Calculated properties

## BaZnMnF6 (P312)
r2SCAN+U results
G-modulus: 19.8 GPa
modulus of elasticity in tension: 53.8 GPa
ν: 0.36
D_calc: 4.26 g/cc
bulk modulus −V(∂P/∂V): 61.8 GPa
universal anisotropic index: 1.7